[DFT (r2SCAN)] α-In2Se3-like monolayer In2S3, in a form with sixfold metals and the middle anion off-centre, on its own relaxed lattice (remark: not checked against measurements): relative energy with respect to the polar structure = -7.16 meV per 5-atom cell
[DFT (LDA)] AlGaSe3 quintuple layer of α-In2Se3 type (Se-Ga-Se-Al-Se from the top), top-tetrahedral reversed form strained to the lattice of the bottom-tetrahedral polar form (remark: not checked against measurements): relative energy with respect to the polar structure = -394.50 meV per 5-atom cell, V(top vacuum) − V(bottom vacuum) = 1.646 V
[r²SCAN+rVV10] monolayer α-In2Se3-type In2SeTe2 whose planes run Se, In, Te, In, Te from the bottom, opposite-polarity state, independently optimized lattice, zero at the polar form with the fourfold cation beneath (remark: not checked against measurements; rough, as the gap is nearly or fully closed): relative energy with respect to the polar structure = 13.19 meV per 5-atom cell
[DFT (r2SCAN)] AlInS3 quintuple layer of α-In2Se3 type (S-In-S-Al-S from the top), the polar form is the one with its fourfold metal below, in a form with sixfold metals and the middle anion off-centre, on its own relaxed lattice (remark: not checked against measurements): relative energy with respect to the polar structure = 214.58 meV per 5-atom cell
[r²SCAN+rVV10] an α-In2Se3-type monolayer of Ga2Se2Te (Se-Ga-Se-Ga-Te from the bottom), the polar form is the one with its fourfold metal below, in a form with sixfold metals and the middle anion centred (AbCaB), on the polar form's lattice (remark: not checked against measurements; the gap closes away from the polar form, so it's sensitive to the k-mesh): relative energy with respect to the polar structure = 528.02 meV per 5-atom cell
[DFT (LDA)] α-In2Se3-type Ga2S2Se QL, atomic order S-Ga-S-Ga-Se (bottom first), AbBaC-stacked polar form on the polar form's lattice, the polar form being the one with its fourfold metal below (remark: not checked against measurements): relative energy with respect to the polar structure = 11.29 meV per 5-atom cell
[DFT (LDA)] an α-In2Se3-type monolayer of GaInSe3 (Se-Ga-Se-In-Se from the bottom), the polar form is the one with its fourfold metal below, in the reversed form with its fourfold metal above, on the polar form's lattice (remark: not checked against measurements): relative energy with respect to the polar structure = 357.70 meV per 5-atom cell, V(top vacuum) − V(bottom vacuum) = 1.087 V